NaLiTa2S4 (P-3m1) by DFT (r2SCAN) -> electron effective mass 0.57 m_e
PbSbO2At (Cmcm) by r²SCAN shifted to the HSE06 gap + spin-orbit coupling -> refractive index at long wavelengths 2.74, electronic permittivity 7.52, refractive index at 589 nm 3.18, birefringence at long wavelengths 0.219, birefringence at 589 nm 0.366, onset of direct absorption at 1 per μm 1.87 eV
BaAl2(P2O7)2 (P-1) by DFT (r2SCAN) -> quadrupole coupling size (Al) 1.29 MHz, highest NQR line (Al) 0.384 MHz
Mn7Fe3 (P21) by DFT (r2SCAN) -> volume 13 Å³/atom
Sr3Ge5 (P-62m) by DFT (r2SCAN) -> unscreened plasma energy of free electrons 2.64 eV, least unscreened plasma energy over polarisations 2.46 eV, lowest plasmon 13.07 eV, interband onset 0.39 eV, sunlight absorbed by an opaque piece 56 %, daylight through a 10 nm film 26 %
ZrTiSbAs (P63mc) by DFT (r2SCAN) -> states at Fermi level with spin-orbit coupling 0.33 per eV per atom
La2Y3S4 (C2/m) by DFT (r2SCAN) -> plasma frequency 3.54 eV, rms Fermi velocity 4.78 ×10⁵ m/s, resistivity times mean free path 20.1 ×10⁻¹⁶ Ω m², lowest plasma frequency 2.98 eV, highest plasma frequency 4.08 eV, resistivity times mean free path along best axis 16.0 ×10⁻¹⁶ Ω m²
MgH2Cl2 (C2/m) by r²SCAN+rVV10 -> electron effective mass 0.48 m_e
LaVFe11 (Imm2) by DFT (r2SCAN) -> magnetic moment 1.9 μB/atom
Sr2RhPtAl4 (Amm2) by DFT (r2SCAN) -> states at the Fermi level 0.44 per eV per atom
C12H7BrN2O2S (P-1) by r²SCAN+rVV10 -> mean Bader charge (C) 0.33 e, mean Bader charge (H) 0.09 e, mean Bader charge (O) -1.20 e, mean Bader charge (N) -1.27 e, mean Bader charge (S) 0.36 e, mean Bader charge (Br) 0.03 e
Pr10C4Br15 (P-1) by r²SCAN+rVV10 -> plasma frequency 0.96 eV, rms Fermi velocity 3.01 ×10⁵ m/s, resistivity times mean free path 161 ×10⁻¹⁶ Ω m², lowest plasma frequency 0.12 eV, highest plasma frequency 1.64 eV, resistivity times mean free path along best axis 55.8 ×10⁻¹⁶ Ω m²
Y4Al5Si2 (P2/m) by DFT (r2SCAN) -> resistivity times mean free path along worst axis 27.6 ×10⁻¹⁶ Ω m²
Sc5Pt6In (Immm) by DFT (r2SCAN) -> states at the Fermi level per eV per atom of its element (Sc 3d) 0.44, states at the Fermi level per eV per atom of its element (Pt 5d) 0.24, states at the Fermi level per eV per atom of its element (In 5s) 0.081, states at the Fermi level per eV per atom of its element (In 5p) 0.47
Y3Cu4Si2 (C2/m) by DFT (r2SCAN) -> plasma frequency 3.49 eV, rms Fermi velocity 4.71 ×10⁵ m/s, resistivity times mean free path 21.6 ×10⁻¹⁶ Ω m², lowest plasma frequency 2.98 eV, highest plasma frequency 3.86 eV, resistivity times mean free path along best axis 18.8 ×10⁻¹⁶ Ω m²
V2MoO8 (Cm) by r²SCAN+rVV10 -> calculated least direct gap slope with log volume 2.73 eV, hydrostatic bulk modulus 62.7 GPa
Hf4Zn2CN (P-3m1) by DFT (r2SCAN) -> permittivity at 633 nm (ε1) 0.72, permittivity at 633 nm (ε2) 17
UB2C (R-3m) by DFT (r2SCAN) -> shear modulus 143 GPa, Young's modulus 340 GPa, Poisson ratio 0.18, density 9.98 g/cm³, hydrostatic bulk modulus 176 GPa, universal anisotropy index 0.41
BaSrPd3P3 (Immm) by DFT (r2SCAN) -> reflectance (450 nm) 36 %, reflectance (550 nm) 35 %, reflectance (633 nm) 38 %, reflectance (650 nm) 40 %
cubic CaMn7O12 by r²SCAN+U -> reflectance (450 nm) 14 %, reflectance (550 nm) 14 %, reflectance (633 nm) 14 %, reflectance (650 nm) 15 %
Ba2GeTe2S2 (P21/m) by r²SCAN+rVV10 -> gap slope with pressure -108 meV/GPa, calculated gap slope with log volume 3.43 eV, calculated least direct gap slope with log volume 1.47 eV, hydrostatic bulk modulus 31.7 GPa
LaY2Ni (P4/mmm) by DFT (r2SCAN) -> reflectance (450 nm) 54 %, reflectance (550 nm) 60 %, reflectance (633 nm) 61 %, reflectance (650 nm) 62 %
ZnZrTe2 (Amm2) by DFT (r2SCAN) -> unscreened plasma energy of free electrons 1.51 eV, least unscreened plasma energy over polarisations 1.28 eV, lowest plasmon 16.78 eV, sunlight absorbed by an opaque piece 55 %, daylight through a 10 nm film 35 %, width of hyperbolic range 0.00 eV
TaIrZn (Cmcm) by DFT (r2SCAN) -> reflectance (450 nm) 46 %, reflectance (550 nm) 47 %, reflectance (633 nm) 49 %, reflectance (650 nm) 49 %
Sr2Pt2Au (Immm) by DFT (r2SCAN) -> elastic constant (C44) 24.2 GPa, elastic constant (C55) 20.9 GPa, elastic constant (C66) 44.4 GPa
LaAu6 (C2/c) by DFT (r2SCAN) -> plasma frequency 3.58 eV, rms Fermi velocity 5.24 ×10⁵ m/s, resistivity times mean free path 22.5 ×10⁻¹⁶ Ω m², lowest plasma frequency 2.79 eV, highest plasma frequency 4.60 eV, resistivity times mean free path along best axis 15.0 ×10⁻¹⁶ Ω m²
HfPd6Cu2 (C2/m) by DFT (r2SCAN) -> reflectance (450 nm) 54 %, reflectance (550 nm) 59 %, reflectance (633 nm) 62 %, reflectance (650 nm) 62 %
Sr2Pt3AgIn4 (P-4m2) by DFT (r2SCAN) -> states at the Fermi level 0.47 per eV per atom
Mn2FeNbO6 (R3) by r²SCAN+U -> gap slope with pressure -2.4 meV/GPa, calculated gap slope with log volume 0.40 eV, log moment slope with log volume 0.12, hydrostatic bulk modulus 164 GPa
Fe7Co (Pmmm) by DFT (r2SCAN) -> nearest neighbours (Fe–Co) 2.44 Å, nearest neighbours (Fe–Fe) 2.46 Å
C8H24As6BiN2RbS12 (R-3) by r²SCAN+rVV10 -> mean Bader basin volume (Rb) 30.4 Å³, mean Bader basin volume (Bi) 22.2 Å³, mean Bader basin volume (C) 9.4 Å³, mean Bader basin volume (As) 19.7 Å³, mean Bader basin volume (N) 7.3 Å³, mean Bader basin volume (H) 5.9 Å³
AlMo4Te4Se4 (F-43m) by DFT (r2SCAN) -> effective density of valence states at 300 K 3.7e+20 per cm³, distance to the next valence band of its spin 0.00 eV, distance to the valence top of the other spin 0.00 eV